DFT results

DFT-r2SCAN gives double perovskite Ba$_2$ScOsO$_6$ a density ρ of 7.41 g/cm³, an energy relative to competing phases of -119 meV/atom and a cohesive energy of 6.12 eV atom⁻¹.
revTPSS predicts that interstitial N in Sc5PdGe2 [Cmcm] (remark: in a cell of 16 atoms) has an E$_{bind}$ (single N interstitial) of 3.47 eV and a relaxation volume Ω$_{rel}$ of an interstitial nitrogen atom of -4.8 Å^3.